Compound  Space group  Case  Theory  Volume [Å^3/atom]
GeSnO  P3m1  -  LDA  16.9
W5Ag  Cmmm  (001) in-plane biaxial strain of -1%  HISS  15.8
K2Sb2STe2Se  P1  -  PET-MAD-S 1.6 (machine-learned potential)  36.5
Zr2SSeTe2  Pm  -  r2SCAN+D3(BJ)  27.6
LaYO2Te  I4mm  -  PBEsol  20.1
Y2IrGa3  Cm  -  r2SCAN  19.7
InGa5BAs7  R3m  -  SG4  22.0
SrBaBr2  R-3m  -  r2SCAN  47.4